Calculated properties

Compound & Symmetry & Case & Theory & Seebeck coefficient (1e+18 cm⁻³ doping, 600 K) [μV/K] & Seebeck coefficient (1e+19 cm⁻³ doping, 600 K) [μV/K] & Seebeck coefficient (1e+20 cm⁻³ doping, 600 K) [μV/K] & Seebeck coefficient (1e+21 cm⁻³ doping, 600 K) [μV/K] \\
\hline
Sr$_7$ZrB$_6$O$_{18}$ & R$\bar{3}$ & conduction electrons & HSE06 + SOC & -628 & -430 & -238 & -77 \\